First-principles data

| Crystal | Functional | Nearest-neighbour C_ads–Nb_surf distance [Å] | Nearest-neighbour N_ads–Si_surf distance [Å] | Nearest-neighbour N_ads–Nb_surf distance [Å] | r(C–N) within the adsorbate [Å] |
|---|---|---|---|---|---|
| CN adsorbed on Si-terminated NbSi2(10-12) | rev-vdW-DF2 | 2.11 | 1.86 | 2.29 | 1.26 |